DFT results

Ni3PdIn8 in Pm-3m, #221 by PBEsol (remark: doubtful) => density of states within about 0.4 eV of the Fermi level 0.396 states/eV per atom
rock-salt TiC in Fm-3m by HSE06 => density of states within about 0.4 eV of the Fermi level 0.088 states/eV per atom